DFT results

r2SCAN meta-GGA predicts that an YGa$_{2}$ contact on β-Ga$_{2}$O$_{3}$(001) has an interfacial energy σ of -0.90 J/m². r2SCAN meta-GGA gives a La$_{5}$Si$_{3}$ contact on β-Ga$_{2}$O$_{3}$(100) an interfacial energy σ of -3.45 J/m².